First-principles data

self-trapped holes (peroxide, charge state +2) in amorphous In-Zn-O (In:Zn = 1:1)
functional: HSE06 (relaxed in HSE06)
remark: a learned potential made the glass; not checked against measurements, and a related check on crystals missed; the sites that gave a value needn't be typical
standard deviation over sites at the top of the valence band of the effective correlation energy U: 0.36 eV

an N dangling bond (backed by two Si) near the interface of Si3N4 on the polar faces of GaN, 2.7 Å into the amorphous Si3N4 from interface 1, the Ga face, (0001), of GaN against Si3N4, total charge 0, reaction: N• + H2 → N-H + H
functional: HSE06 + transition-state theory with a kT/h prefactor
remark: one path at one site in one model; the bonds that change differ from those named; the released atom ends up bonded, not free; not checked against measurements
log10 of the zero-point-corrected forward rate per second (at 125 °C): 8.7
log10 of the zero-point-corrected forward rate per second (at 400 °C): 10.6
log10 of the zero-point-corrected reverse rate per second (at 125 °C): -10.5
log10 of the zero-point-corrected reverse rate per second (at 400 °C): -0.7